Q: What does EAM (force field) give for Co2NiFeZr8 (space group #89) (1 + 1 superlattice) (remark: doubtful: it relaxed to a cell whose proportions differ from the given one's by over 8%)?
A: The B0 is 128 GPa.

Q: What does PET-MAD-S 1.6 (machine-learned potential) give for Au4PdSr (space group #187)?
A: The B0 is 101 GPa.